DFT results

According to HSE06 on r2SCAN geometries, an In atom (bonded to 5 O and 1 H; to 6 O without the defect; 1.91 Å from the defect) at an O vacancy holding two H (charge +2; as one H on metal and a hydroxyl; the missing O was bonded to 2 In and 1 Zn; nearest metals Zn at 1.9 Å, In at 2.3 Å, In at 2.5 Å, Zn at 2.7 Å and In at 3.4 Å) in amorphous In-Zn oxide (In:Zn = 5:1) (remark: such values missed their lab check, which had only other elements; a learned potential made the glass) has a quadrupole coupling C_Q of ¹¹⁵In of -169 MHz. According to LAK on r2SCAN geometries, an In atom (bonded to 6 O at 2.06 to 2.40 Å) in amorphous In-Ga-Zn oxide (In:Ga:Zn = 3:2:1) (defect-free, quenched sample 3) (remark: such values missed their lab check, which had only other elements; a learned potential made the glass) has a quadrupole coupling C_Q of ¹¹⁵In of -203 MHz. At the LAK on r2SCAN geometries level, an In atom (bonded to 6 O; 2.53 Å from the defect) at interstitial H (charge -1; as a hydroxyl; nearest metals In at 2.2 Å, In at 2.5 Å, Zn at 2.5 Å, In at 2.9 Å and Zn at 3.2 Å) in amorphous In-Zn oxide (In:Zn = 2:1) (remark: such values missed their lab check, which had only other elements; a learned potential made the glass; it may ionize in a larger cell; metals trap two of the electrons, and in HSE06 such forms are almost never as stable as charge +1) shows a quadrupole coupling C_Q of ¹¹⁵In of 157 MHz. According to r²SCAN, an In atom (with a share of the trapped electrons; neighbours O at 2.10, 2.20 and 2.21 Å; nearest metal In at 2.86 Å; 1.7 Å from the defect) at an O vacancy with one H 3.1 Å away (charge -1; as H on metal; the missing O was bonded to 1 In, 1 Ga and 2 Zn; the metals nearest to the vacant site are In at 1.7 Å, In at 2.1 Å, Zn at 2.2 Å, Ga at 2.7 Å and Zn at 3.2 Å) in amorphous mixed oxide of indium, gallium and zinc in the atomic proportions 1:1:2 (remark: such values missed their lab check, which had only other elements; a learned potential made the glass; metals trap two of the electrons, and in HSE06 such forms are almost never as stable as charge +1; includes a lasting rearrangement of the glass) has a quadrupole coupling C_Q of ¹¹⁵In of -255 MHz and a field-gradient asymmetry η of 0.41. According to LAK on r2SCAN geometries, an In atom (neighbours O at 2.19, 2.23, 2.23, 2.29 and 2.42 Å; H at 1.78 Å; nearest metal Zn at 2.94 Å; 1.78 Å from the defect) at an O vacancy holding one H (charge -1; as H on metal; the missing O was bonded to 4 In; nearest metals In at 1.7 Å, In at 1.9 Å, In at 2.6 Å, In at 2.6 Å and In at 4.0 Å) in amorphous mixed oxide of indium, gallium and zinc in the atomic proportions 10:1:1 (remark: such values missed their lab check, which had only other elements; a learned potential made the glass; it may ionize in a larger cell; metals trap two of the electrons, and in HSE06 such forms are almost never as stable as charge +1) has a quadrupole coupling C_Q of ¹¹⁵In of -295 MHz and a field-gradient asymmetry η of 0.25. At the LAK on r2SCAN geometries level, an In atom (bonded to 6 O; 2.83 Å from the defect) at interstitial H (charge -1; as H on metal; nearest metals Zn at 1.7 Å, In at 1.8 Å, In at 2.8 Å, In at 2.8 Å and Ga at 3.4 Å) in amorphous In-Ga-Zn oxide (In:Ga:Zn = 3:1:2) (remark: such values missed their lab check, which had only other elements; a learned potential made the glass; usually not the lowest form at this charge) shows a quadrupole coupling C_Q of ¹¹⁵In of -209 MHz. At the r²SCAN level, an In atom (bonded to 6 O; 2.76 Å from the defect) at interstitial H (charge +1; as a hydroxyl; nearest metals Ga at 2.4 Å, Ga at 2.5 Å, Ga at 2.6 Å, In at 2.8 Å and Zn at 2.8 Å) in amorphous mixed oxide of indium, gallium and zinc in the atomic proportions 2:3:1 (remark: such values missed their lab check, which had only other elements; a learned potential made the glass) shows a quadrupole coupling C_Q of ¹¹⁵In of -243 MHz and a field-gradient asymmetry η of 0.65. According to r2SCAN with semicore states, an In atom (bonded to 6 O at 2.12 to 2.48 Å) in amorphous In-Ga oxide (In:Ga = 2:1) (defect-free, quenched sample 5) (remark: such values missed their lab check, which had only other elements; a learned potential made the glass) has a quadrupole coupling C_Q of ¹¹⁵In of 284 MHz. At the r2SCAN with semicore states level, an In atom (bonded to 5 O at 2.09 to 2.28 Å) in non-crystalline In-Ga oxide of metal composition In:Ga = 3:1 (quenched structure 7, no defects) (remark: such values missed their lab check, which had only other elements; a learned potential made the glass) shows a quadrupole coupling C_Q of ¹¹⁵In of -218 MHz. According to LAK on r2SCAN geometries, an In atom (bonded to 6 O; 3.30 Å from the defect) at an O vacancy holding one H (charge +1; as H on metal; the missing O was bonded to 1 In and 3 Ga; nearest metals Ga at 1.9 Å, Ga at 1.9 Å, Ga at 2.2 Å, In at 2.3 Å and Ga at 3.4 Å) in amorphous In-Ga oxide (In:Ga = 1:2) (remark: such values missed their lab check, which had only other elements; a learned potential made the glass) has a quadrupole coupling C_Q of ¹¹⁵In of -137 MHz. According to r²SCAN, an In atom (with a share of the trapped electrons; neighbours O at 2.10, 2.13, 2.30 and 2.34 Å; nearest metal In at 3.08 Å; 1.76 Å from the defect) at an O vacancy (charge 0; the missing O was bonded to 4 In; nearest metals In at 1.8 Å, In at 2.0 Å, In at 2.4 Å, In at 2.7 Å and In at 3.6 Å) in amorphous mixed oxide of indium, gallium and zinc in the atomic proportions 4:1:1 (remark: such values missed their lab check, which had only other elements; a learned potential made the glass; it may ionize in a larger cell; the sign means little, as η is near 1) has a quadrupole coupling C_Q of ¹¹⁵In of 148 MHz and a field-gradient asymmetry η of 0.91. At the r2SCAN with semicore states level, an In atom (bonded to 5 O at 2.09 to 2.26 Å) in amorphous mixed oxide of indium, gallium and zinc in the atomic proportions 2:1:2 (quenched structure 7, no defects) (remark: such values missed their lab check, which had only other elements; a learned potential made the glass) shows a quadrupole coupling C_Q of ¹¹⁵In of 162 MHz. According to r²SCAN, an In atom (bonded to 6 O; 3.69 Å from the defect) at interstitial H (charge -1; as a hydroxyl; nearest metals In at 2.7 Å, In at 2.8 Å, In at 2.9 Å, In at 3.2 Å and In at 3.7 Å) in In2O3 in the amorphous phase (remark: such values missed their lab check, which had only other elements; a learned potential made the glass; metals trap two of the electrons, and in HSE06 such forms are almost never as stable as charge +1) has a quadrupole coupling C_Q of ¹¹⁵In of -139 MHz and a field-gradient asymmetry η of 0.74. According to LAK on r2SCAN geometries, an In atom (bonded to 6 O at 2.12 to 2.30 Å) in amorphous In-Ga-Zn oxide (In:Ga:Zn = 3:1:1) (defect-free, quenched sample 8) (remark: such values missed their lab check, which had only other elements; a learned potential made the glass) has a quadrupole coupling C_Q of ¹¹⁵In of 219 MHz. According to LAK on r2SCAN geometries, an In atom (bonded to 6 O; to 5 O without the defect; 2.46 Å from the defect) at interstitial H (charge +1; as a hydroxyl; nearest metals In at 2.5 Å, In at 2.6 Å, In at 2.7 Å, Ga at 2.8 Å and Ga at 2.8 Å) in non-crystalline In-Ga oxide of metal composition In:Ga = 1:1 (remark: such values missed their lab check, which had only other elements; a learned potential made the glass; includes a lasting rearrangement of the glass; the sign means little, as η is near 1) has a quadrupole coupling C_Q of ¹¹⁵In of -192 MHz. According to LAK on r2SCAN geometries, an In atom (bonded to 6 O at 2.10 to 2.36 Å) in amorphous mixed oxide of indium, gallium and zinc in the atomic proportions 1:3:6 (quenched structure 8, no defects) (remark: such values missed their lab check, which had only other elements; a learned potential made the glass; the sign means little, as η is near 1) has a quadrupole coupling C_Q of ¹¹⁵In of -188 MHz. According to r²SCAN, an In atom (neighbours O at 2.13, 2.14, 2.19, 2.23 and 2.29 Å; H at 1.95 Å; nearest metal Zn at 3.12 Å; 1.94 Å from the defect) at an O vacancy holding two H (charge 0; as two H on metals; the missing O was bonded to 3 In; nearest metals In at 1.9 Å, In at 2.3 Å, In at 2.4 Å, Zn at 3.2 Å and Zn at 3.3 Å) in amorphous In-Zn oxide (In:Zn = 1:1) (remark: such values missed their lab check, which had only other elements; a learned potential made the glass; includes a lasting rearrangement of the glass) has a quadrupole coupling C_Q of ¹¹⁵In of 167 MHz and a field-gradient asymmetry η of 0.17. According to HSE06 on r2SCAN geometries, an In atom (bonded to 5 O and 1 H; to 5 O without the defect; 1.98 Å from the defect) at an O vacancy holding one H (charge -1; as H on metal; the missing O was bonded to 1 Ga and 2 Zn; nearest metals Zn at 1.6 Å, Ga at 1.6 Å, Zn at 2.6 Å, Zn at 2.7 Å and Zn at 3.4 Å) in amorphous mixed oxide of indium, gallium and zinc in the atomic proportions 2:1:1 (remark: such values missed their lab check, which had only other elements; a learned potential made the glass; it may ionize in a larger cell; metals trap two of the electrons, and in HSE06 such forms are almost never as stable as charge +1) has a quadrupole coupling C_Q of ¹¹⁵In of 205 MHz. According to HSE06 on r2SCAN geometries, an In atom (bonded to 5 O; 4.00 Å from the defect) at an O vacancy with one H 2.5 Å away (charge -1; as H on metal; the missing O was bonded to 3 In; the metals nearest to the vacant site are In at 1.9 Å, In at 2.2 Å, In at 2.4 Å, In at 2.5 Å and Ga at 3.6 Å) in amorphous In-Ga-Zn oxide (In:Ga:Zn = 5:1:6) (remark: such values missed their lab check, which had only other elements; a learned potential made the glass; it may ionize in a larger cell; metals trap two of the electrons, and in HSE06 such forms are almost never as stable as charge +1; includes a lasting rearrangement of the glass) has a quadrupole coupling C_Q of ¹¹⁵In of -189 MHz. According to r2SCAN with semicore states, an In atom (bonded to 6 O at 2.14 to 2.25 Å) in amorphous mixed oxide of indium, gallium and zinc in the atomic proportions 2:1:3 (quenched structure 5, no defects) (remark: such values missed their lab check, which had only other elements; a learned potential made the glass) has a quadrupole coupling C_Q of ¹¹⁵In of 131 MHz. At the LAK on r2SCAN geometries level, an In atom (bonded to 5 O; 2.62 Å from the defect) at interstitial H (charge -1; as a hydroxyl; nearest metals Zn at 2.3 Å, Zn at 2.3 Å, Zn at 2.6 Å, In at 2.6 Å and In at 2.6 Å) in amorphous In-Zn oxide (In:Zn = 1:5) (remark: such values missed their lab check, which had only other elements; a learned potential made the glass; metals trap two of the electrons, and in HSE06 such forms are almost never as stable as charge +1) shows a quadrupole coupling C_Q of ¹¹⁵In of 295 MHz. At the r²SCAN level, an In atom (bonded to 6 O; 3.29 Å from the defect) at an O vacancy holding one H (charge +1; as H on metal; the missing O was bonded to 2 In and 2 Zn; nearest metals Zn at 1.9 Å, In at 2.0 Å, Zn at 2.3 Å, In at 2.4 Å and Zn at 3.3 Å) in non-crystalline In-Zn oxide of metal composition In:Zn = 1:2 (remark: such values missed their lab check, which had only other elements; a learned potential made the glass) shows a quadrupole coupling C_Q of ¹¹⁵In of 141 MHz and a field-gradient asymmetry η of 0.45. At the r²SCAN level, an In atom (neighbours O at 2.06, 2.07, 2.16 and 2.21 Å; H at 1.84 Å; nearest metal In at 3.24 Å; 1.84 Å from the defect) at an O vacancy holding two H (charge 0; as one H on metal and a hydroxyl; the missing O was bonded to 3 In; nearest metals In at 2.0 Å, In at 2.2 Å, In at 2.3 Å, Zn at 3.0 Å and In at 3.2 Å) in InGaZnO4 in the amorphous phase (remark: such values missed their lab check, which had only other elements; a learned potential made the glass; includes a lasting rearrangement of the glass; the sign means little, as η is near 1) shows a quadrupole coupling C_Q of ¹¹⁵In of -79 MHz and a field-gradient asymmetry η of 0.92. At the HSE06 on r2SCAN geometries level, an In atom (bonded to 5 O; 3.95 Å from the defect) at an O vacancy with one H 3.7 Å away (charge +1; as H on metal; the missing O was bonded to 3 In and 1 Zn; the metals nearest to the vacant site are Zn at 1.6 Å, In at 2.1 Å, In at 2.6 Å, Zn at 3.0 Å and In at 3.0 Å) in amorphous mixed oxide of indium, gallium and zinc in the atomic proportions 5:1:3 (remark: such values missed their lab check, which had only other elements; a learned potential made the glass) shows a quadrupole coupling C_Q of ¹¹⁵In of 230 MHz.